Simulation summary

* Li2BaGe in Pmmn, (011) surface: DFT (r2SCAN) work function 1.79 eV
* NaScTe2 in P63/mmc, no. 194: r2SCAN+rVV10 formation energy -1.38 eV/atom
* Rh3PtAl4 in P4/mmm, no. 123: DFT (r2SCAN) shear modulus 88 GPa, Young's modulus 232 GPa
* NaMgP in P4/nmm, no. 129: LAK volume 20.9 Å³/atom